Task: estimate the r²SCAN+rVV10 result for the reaction AlMe3 → C3H8Al* + H* (by C-H scission; AlMe3 = trimethylaluminium) on disordered RuO2 layer on Ru(0001), with 3.8 OH per nm² (a model of ruthenium's native oxide) (1.57 nm² cell) (remark: one patch of a glass that a learned potential made; other bonds change too; the reference surface relaxed to a lower form).
Answer: length of the new H-O bond in the product 0.97 Å

Task: estimate the r²SCAN+rVV10 result for the reaction C4H11O2Si* + H2 → C4H12O2Si + H* at a full inhibitor layer of butyltrihydroxysilane (bound by Si(nBu)(OH)3 + H* → SiC4H11O2* + H2O; 2.8 per nm²) on non-crystalline SiO2 with 4.1 surface OH groups per square nanometer (1.45 nm² cell) (remark: one patch of a glass that a learned potential made; the slab has a lower form).
Answer: length of the new H-O bond in the product 0.98 Å